Crystal, Functional, Remark, Segregation energy from its most stable site in bulk Ru (negative if bound) [eV]
boundary diffusion of C in hcp Ru along the (10-12)[1-210] symmetric tilt boundary, RPBE, the same calculation in r2SCAN missed its lab check, -0.70